Calculated properties

[r²SCAN+rVV10 shifted to the HSE06 gap] C6H6Br2O3 (space group C2/c): direct absorption edge (α = 1 μm⁻¹) = 4.59 eV, calculated absorption threshold measured from the band-gap energy = 0.51 eV, direct absorption edge (α = 10 μm⁻¹) = 4.64 eV, direct optical absorption coefficient α at λ = 589 nm = 0.00 per μm, theoretical maximum power conversion efficiency of a 0.5 μm thick solar cell from direct absorption = 0.0 %
[r²SCAN] Sr-Pd-Au compound Sr3PdAu3 (space group C2/m): Sr 4d partial density of states at the Fermi level per eV per Sr atom = 0.42, Pd 4d partial density of states at the Fermi level per eV per Pd atom = 0.15, Au 5d partial density of states at the Fermi level per eV per Au atom = 0.042
[r²SCAN] SrBaLi2AsP (space group P3m1): mean Bader basin volume V_Bader of Li = 4.0 Å^3, mean Bader basin volume V_Bader of Ba = 29.2 Å^3, mean Bader basin volume V_Bader of Sr = 20.3 Å^3, mean Bader basin volume V_Bader of As = 46.3 Å^3, mean Bader basin volume V_Bader of P = 44.3 Å^3
[r²SCAN] Sc-Ru-Ir-Al compound ScRuIrAl (space group F-43m), 193Ir Mössbauer effect: isomer shift (IS) at the Ir site relative to Ir metal = 0.27 mm/s, electric quadrupole splitting at the iridium nucleus = 0.00 mm/s
[r²SCAN+U+rVV10] FeC2O4·2H2O (space group C2/c): band gap pressure coefficient = -81.4 meV/GPa, calculated volume deformation potential of the band gap aV = 1.69 eV, calculated logarithmic volume derivative of the minimum direct bandgap = 1.64 eV, d(log moment)/d(log volume) = 0.01, inverse volume compressibility = 20.8 GPa
[r²SCAN+rVV10] Eu4Sb2O (space group I4/mmm): Eu 5d partial density of states at the Fermi level per eV per Eu atom = 0.045, Eu 4f partial density of states at the Fermi level per eV per Eu atom = 0.067, Sb 5s partial density of states at the Fermi level per eV per Sb atom = 0.002, Sb 5p partial density of states at the Fermi level per eV per Sb atom = 0.019, O 2p partial density of states at the Fermi level per eV per O atom = 0.012
[r²SCAN] Pd-Cu-Zn compound Pd2Cu3Zn3 (space group Pmmm): Pd-site Vzz = -2.71 ×10²¹ V/m², Pd-site field-gradient asymmetry parameter = 0.87, magnitude of e²qQ/h at the Pd site = 43.3 MHz, highest zero-field quadrupole resonance frequency of the Pd nuclei = 11.7 MHz
[r²SCAN+U] strontium cerium iodide SrCeI4 (space group C2/c): single-crystal elastic constant C11 = 47.9 GPa, single-crystal elastic constant C12 = 8.2 GPa, single-crystal elastic constant C13 = 10.0 GPa, single-crystal elastic constant C22 = 41.8 GPa, single-crystal elastic constant C23 = 13.8 GPa, single-crystal elastic constant C33 = 44.2 GPa
[r²SCAN] ScZrZn (space group I4mm): minimum scandium–zinc bond distance d_min = 2.92 Å, minimum zirconium–zinc bond distance d_min = 2.93 Å
[r²SCAN+rVV10] barium strontium arsenide Ba2SrAs4 (space group Fdd2): magnitude of e²qQ/h at the Sr site = 42.4 MHz, highest zero-field quadrupole resonance frequency of the Sr nuclei = 6.91 MHz
[r²SCAN] Ti-Mn-Pd compound TiMn2Pd8 (space group C2/m): magnitude of e²qQ/h at the Mn site = 10.2 MHz, highest zero-field quadrupole resonance frequency of the Mn nuclei = 2.72 MHz
[r²SCAN+rVV10 shifted to the HSE06 gap] rubidium neptunium iodide RbNpI4 (space group P-1): refractive index at 589 nm at 16° to the c axis = 1.91, n(589 nm) at 24° from the b axis = 2.00, principal refractive index at 589 nm (24° from a) = 2.07
[r²SCAN] melilite-type CuSr2Si2O7: mean Bader basin volume V_Bader of Sr = 17.5 Å^3, mean Bader basin volume V_Bader of Cu = 11.5 Å^3, mean Bader basin volume V_Bader of Si = 2.9 Å^3, mean Bader basin volume V_Bader of O = 16.3 Å^3
[r²SCAN+rVV10] barium gold phosphide Ba2AuP (space group R3m): electron effective mass m* = 0.47 mₑ
[r²SCAN] Ni-Ag-Bi compound NiAgBi2 (space group P-3m1): modulus of rigidity = 27.1 GPa, modulus of elasticity = 72.7 GPa, Poisson's coefficient ν = 0.34, D_calc = 10.8 g cm⁻³, inverse volume compressibility = 75.9 GPa, universal anisotropy = 0.66
[r²SCAN] plutonium ruthenium platinum silicide Pu2RuPt3Si4 (space group P-4m2): D(EF) = 0.58 per eV per atom
[r²SCAN] Y-Zr-Ni compound YZrNi2 (space group Amm2): spectral width of the hyperbolic regime = 0.00 eV, mean ε2 over 800–2500 nm (interband only, no Drude term) = 36
[r²SCAN shifted to the HSE06 gap] nitratine (NaNO3) (space group R-3c): direct absorption edge (α = 1 μm⁻¹) = 5.71 eV, calculated absorption threshold measured from the band-gap energy = 0.56 eV, direct absorption edge (α = 10 μm⁻¹) = 6.36 eV, direct optical absorption coefficient α at λ = 589 nm = 0.00 per μm, theoretical maximum power conversion efficiency of a 0.5 μm thick solar cell from direct absorption = 0.0 %
[r²SCAN] Mg-Cu-Au compound MgCu2Au6 (space group C2/m): volume-specific absorption cross-section σ_abs/V of a small sphere in H₂O (400–700 nm) = 27 μm²/μm³, volume-specific absorption cross-section σ_abs/V of a small sphere in H₂O (700–1350 nm) = 1.5 μm²/μm³
[r²SCAN shifted to the HSE06 gap + SOC] ZnSr2O2IBr (space group I4mm): direct absorption edge (α = 1 μm⁻¹) = 4.29 eV, calculated absorption threshold measured from the band-gap energy = 1.14 eV, direct absorption edge (α = 10 μm⁻¹) = 5.13 eV, direct optical absorption coefficient α at λ = 589 nm = 0.00 per μm, theoretical maximum power conversion efficiency of a 0.5 μm thick solar cell from direct absorption = 0.0 %
[r²SCAN] Ca-Pt-Ag compound Ca4Pt2Ag (space group R-3m): D(EF) = 0.37 per eV per atom
[r²SCAN] La-Ru-Ir compound La8Ru2Ir3 (space group C2/m): minimum lanthanum–ruthenium bond distance d_min = 2.67 Å, minimum lanthanum–iridium bond distance d_min = 2.79 Å
[r²SCAN] LaMg2In (space group P4/mmm): plasma frequency ωp = 3.84 eV, square root of the mean-square Fermi velocity = 5.12 ×10⁵ m/s, ρλ = 17.7 ×10⁻¹⁶ Ω m², minimum unscreened plasma frequency = 3.51 eV, maximum Drude plasma frequency = 3.99 eV, resistivity–mean free path product along the best axis = 16.2 ×10⁻¹⁶ Ω m²
[r²SCAN] niobium carbide Nb3C2 (space group R-3c): unscreened free-electron (Drude) plasma energy = 3.92 eV, minimum unscreened plasma energy over polarizations = 3.21 eV, energy of the lowest plasmon mode = 19.63 eV, solar absorptance of an opaque sample = 44 %, visible light transmittance of a 10 nm film = 19 %, spectral width of the hyperbolic regime = 0.00 eV
[r²SCAN] Ta-Rh-Pt compound Ta2Rh3Pt4 (space group C2/m): single-crystal elastic constant C46 = 3.6 GPa
[r²SCAN+rVV10] barium bismuth antimonide BaBi3Sb (space group P-1): D(EF) = 0.37 per eV per atom
[r²SCAN+rVV10] C2H8I2N4S2 (space group C2/c): energy above the convex hull = 88 meV/atom, E_coh per atom = 3.71 eV per atom, D_calc = 2.69 g cm⁻³, formation energy with SOC = -0.248 eV per atom
[r²SCAN+rVV10] Sr2CuAs2 (space group C2/m): Sr 4d partial density of states at the Fermi level per eV per Sr atom = 0.054, Cu 3d partial density of states at the Fermi level per eV per Cu atom = 0.004, As 4s partial density of states at the Fermi level per eV per As atom = 0.001, As 4p partial density of states at the Fermi level per eV per As atom = 0.019
[r²SCAN+rVV10] magnesium cadmium telluride MgCd2Te3 (space group Cc): modulus of rigidity = 13.3 GPa, modulus of elasticity = 36.1 GPa, Poisson's coefficient ν = 0.35, D_calc = 5.12 g cm⁻³, inverse volume compressibility = 41.1 GPa, universal anisotropy = 1.0
[r²SCAN] ZrHfCTe (space group P-6m2): formation enthalpy = -1.00 eV per atom
[r²SCAN+rVV10] Ba2Ca2Sb2Se (space group I4/mmm): volume per atom = 36.7 Å^3/atom
[r²SCAN] Ti-Ta-Ir-Pt compound TiTaIrPt (space group I-4m2): compression modulus = 251 GPa